Calculated properties

Within r2SCAN meta-GGA, the H-terminated diamond(100)/MgB₂ interface is found to have an areal energy density of the interface of 1.86 J/m^2.

Hf5Ga3 on AlGaAs2(001) was studied in r2SCAN meta-GGA, where its areal energy density of the interface equals 0.26 J/m^2.

the H-terminated diamond(100)/Pt interface was studied in r2SCAN meta-GGA, where its areal energy density of the interface equals 1.94 J/m^2.

the InAlAs₂(110)/LaPd₃ interface was studied in r2SCAN meta-GGA, where its areal energy density of the interface equals -0.02 J/m^2.

Within r2SCAN meta-GGA, NiGe on In2AsP(001) is found to have an areal energy density of the interface of 1.00 J/m^2.

the InAlAs₂(110)/Ca interface was studied in r2SCAN meta-GGA, where its areal energy density of the interface equals -2.48 J/m^2.

Within r2SCAN meta-GGA, the 3C-SiC(110)/MoN interface is found to have an areal energy density of the interface of 0.55 J/m^2.

the Ga₂AsP(001)/InP₃ interface was studied in r2SCAN meta-GGA, where its areal energy density of the interface equals 0.65 J/m^2.

Within r2SCAN meta-GGA, MoN on H-terminated diamond(001) is found to have an areal energy density of the interface of 0.70 J/m^2.

Within r2SCAN meta-GGA, the InGaP₂(110)/VN interface is found to have an areal energy density of the interface of 1.44 J/m^2.

Within r2SCAN meta-GGA, Ga on InGaP2(001) is found to have an areal energy density of the interface of 0.71 J/m^2.

Within r2SCAN meta-GGA, the β-Ga₂O₃(100)/Lu interface is found to have an areal energy density of the interface of -7.60 J/m^2.

Within r2SCAN meta-GGA, Mo2B on InAlP2(001) is found to have an areal energy density of the interface of 1.20 J/m^2.

Within r2SCAN meta-GGA, TiSb on InAlP2(110) is found to have an areal energy density of the interface of 0.74 J/m^2.

the InAlP₂(110)/Tl interface was studied in r2SCAN meta-GGA, where its areal energy density of the interface equals 0.70 J/m^2.

the GaN(0001)/Er₅Si₃ interface was studied in r2SCAN meta-GGA, where its areal energy density of the interface equals -0.01 J/m^2.

the H-terminated diamond(100)/PdSn interface was studied in r2SCAN meta-GGA, where its areal energy density of the interface equals 1.18 J/m^2.

Within r2SCAN meta-GGA, the InAlAs₂(001)/La interface is found to have an areal energy density of the interface of -3.50 J/m^2.

Within r2SCAN meta-GGA, the InGaP₂(001)/Er interface is found to have an areal energy density of the interface of -3.29 J/m^2.

the AlGaN₂(101̄0)/MoN interface was studied in r2SCAN meta-GGA, where its areal energy density of the interface equals 1.05 J/m^2.

Yb3Si5 on diamond(001) was studied in r2SCAN meta-GGA, where its areal energy density of the interface equals 3.95 J/m^2.

Within r2SCAN meta-GGA, the Cd₂SeTe(001)/PtIn₂ interface is found to have an areal energy density of the interface of 0.59 J/m^2.

Cd on AlGaAs2(110) was studied in r2SCAN meta-GGA, where its areal energy density of the interface equals 0.64 J/m^2.

Within r2SCAN meta-GGA, the Si(100)/EuSi₂ interface, with interfacial Zr is found to have an areal energy density of the interface of 0.78 J/m^2.

ScGa2 on CdZnTe2(001) was studied in r2SCAN meta-GGA, where its areal energy density of the interface equals 0.11 J/m^2.

the Ge(100)/TaN interface was studied in r2SCAN meta-GGA, where its areal energy density of the interface equals 0.88 J/m^2.

the ZnO(0001̄)/YPb₃ interface was studied in r2SCAN meta-GGA, where its areal energy density of the interface equals -2.01 J/m^2.

the AlGaSb₂(001)/LaZn₄ interface was studied in r2SCAN meta-GGA, where its areal energy density of the interface equals -0.58 J/m^2.

the Ga₂AsP(001)/Er₂Pt interface was studied in r2SCAN meta-GGA, where its areal energy density of the interface equals -0.86 J/m^2.

Within r2SCAN meta-GGA, Ni on CdSe(10-10) is found to have an areal energy density of the interface of 1.19 J/m^2.

Within r2SCAN meta-GGA, the ZnO(0001̄)/Lu₃Si₅ interface is found to have an areal energy density of the interface of -4.45 J/m^2.

Within r2SCAN meta-GGA, the β-Ga₂O₃(010)/LuB₂ interface is found to have an areal energy density of the interface of -1.91 J/m^2.